Crystal, Symmetry, Method, K_0 [GPa]
Fe4RhPd2Ni, P4/mmm, MACE-MPA-0 (machine-learned potential), 167
Cr4WTa5, P4/mmm, r2SCAN meta-GGA, 234
MgCaGe, P-62m, DFT-LDA, 55
ordered ZnSe0.8Te0.2, P3m1, Stillinger-Weber (force field), 74